{"compound": "chemisorbed O on 1 ML Ir/Os(0001) strained by -5%", "method": "PET-MAD (a learned potential)", "O adsorption energy at 1/4 ML [eV]": -2.21, "O adsorption energy from 1/4 to 1/2 ML [eV]": -1.90, "O adsorption energy from 1/2 to 1 ML [eV]": -0.438, "upright O vibration at 1/4 ML [cm⁻¹]": 525}
{"compound": "oxygen on a monolayer of Re on Ru(0001) at -1% strain", "method": "PET-MAD (a learned potential)", "O adsorption energy at 1/4 ML [eV]": -4.09, "O adsorption energy from 1/4 to 1/2 ML [eV]": -4.22, "O adsorption energy from 1/2 to 1 ML [eV]": -3.69, "upright O vibration at 1/4 ML [cm⁻¹]": 536}
{"compound": "chemisorbed O on 1 ML Tc/Pt(111) strained by +2.4%", "method": "HSE06 (VASP)", "O adsorption energy at 1/4 ML [eV]": -4.16, "O adsorption energy from 1/4 to 1/2 ML [eV]": -3.38, "O adsorption energy from 1/2 to 1 ML [eV]": -2.92, "change in work function at 1/4 ML [eV]": -0.34}
{"compound": "O/Ni(111) (ε = +2%)", "method": "PET-MAD (a learned potential)", "O adsorption energy at 1/4 ML [eV]": -3.68, "O adsorption energy from 1/4 to 1/2 ML [eV]": -2.82, "O adsorption energy from 1/2 to 1 ML [eV]": -1.15, "upright O vibration at 1/4 ML [cm⁻¹]": 520}